Computed values

Formula; Method; Remark; Result
Al(CH3) adsorbed on Ru(0001); RPBE//rev-vdW-DF2; the same calculation in rev-vdW-DF2 missed its lab check; formation energy (against Al(s), CH4(g) and H2(g)) -0.64 eV
Mo((CH3)3CN)2(CH3NCH2)(N(CH3)2) adsorbed on Mo(110); optB88-vdW//rev-vdW-DF2; the same calculation in rev-vdW-DF2 missed its lab check; formation energy (against Mo(s), CH4(g), NH3(g) and H2(g)) 5.25 eV